{"compound": "indium", "system": "(001)-oriented slab, ~13 Å thick", "method": "DFT (PBEsol)", "unit-cell parameter a [Å]": 5.144, "length of lattice vector b [Å]": 8.613, "mean nearest-neighbour distance [Å]": 2.887, "thickness excluding van der Waals radii [Å]": 10.15}
{"compound": "intermetallic TiNb3Li4", "space_group": "R-3m, rhombohedral", "system": "Cu substitutional on Li (site 1 of 2), 1-in-16 doping, with -1% equibiaxial strain parallel to (111)", "method": "DFT (PBEsol)", "density of states within about 0.4 eV of the Fermi energy [states/eV per atom]": 0.671}
{"compound": "cobalt hafnium silicide Co2HfSi2", "space_group": "I4/mmm, tetragonal", "system": "(100) face, 7.4-Å-thick slab", "method": "DFT (PBEsol)", "density of states within about 0.2 eV of the Fermi energy [states/eV per atom]": 0.966}
{"compound": "TaNb3N4", "space_group": "Cm", "system": "neutral N vacancy (next to 4 Nb and 2 Ta), 24-atom cell", "method": "DFT (r2SCAN)", "density of states within about 0.4 eV of the Fermi energy [states/eV per atom]": 0.249}
{"compound": "SrCaPBr", "system": "(110)-oriented slab, roughly 9 angstroms thick, using the ordered phase's crystallographic axes", "method": "DFT (r2SCAN)", "EA [eV]": 2.5}
{"compound": "InGaAl2O6", "space_group": "Cm", "system": "Zn substituting for Al (6-fold site), 1 in 6", "method": "DFT (PBE)", "unit-cell parameter a [Å]": 12.67, "length of lattice vector b [Å]": 3.140, "unit-cell edge length c [Å]": 5.905, "mean dopant–neighbour distance over the 6 closest atoms [Å]": 2.187, "change in cell volume per atom [%]": 2.613}
{"compound": "Pb3S2Se", "space_group": "P-3m1, trigonal", "system": "(10-10) face, 3.7-Å-thick slab", "method": "TPSS", "remark": "doubtful: it includes the strain energy of another functional's geometry", "γ_surf [J/m2]": 0.5}
{"compound": "Pt2Ge3", "space_group": "Pnma", "method": "PW91", "density of states within about 0.4 eV of the Fermi energy [states/eV per atom]": 0.260}